formula	case	theory	remark	result
bare (100) face of W	one impact of a neutral 15 eV He atom, normal impact, in-plane distance from the aim point 1.63 Å for outermost-layer W and 1.06 Å for W at depth 1.5 Å, sample at 0 K, depths referenced to the topmost host atom, negative outward	r2SCAN molecular dynamics	one trajectory, not a mean	projectile depth in the 0.5 fs snapshot -3.12 angstrom; projectile depth in the 2.9 fs snapshot -2.47 angstrom; projectile depth in the 5.3 fs snapshot -1.82 angstrom; projectile depth in the 7.8 fs snapshot -1.17 angstrom; projectile depth in the 10.4 fs snapshot -0.53 angstrom; projectile depth in the 13.2 fs snapshot 0.12 angstrom
bare (111) face of Pt	one impact of a neutral 14.3 eV Xe atom, target at 0 K, bombarded at 45° to the normal, line of incidence 1.59 and 1.69 Å from two Pt atoms in the top surface plane, depth zero at the highest host atom, negative on the vacuum side	r2SCAN molecular dynamics	one trajectory, not a mean	projectile depth in the 1.3 fs snapshot -4.23 angstrom; projectile depth in the 16.5 fs snapshot -3.73 angstrom; projectile depth in the 30.6 fs snapshot -3.27 angstrom; projectile depth in the 44.8 fs snapshot -2.81 angstrom; projectile depth in the 59.1 fs snapshot -2.35 angstrom; projectile depth in the 74 fs snapshot -1.92 angstrom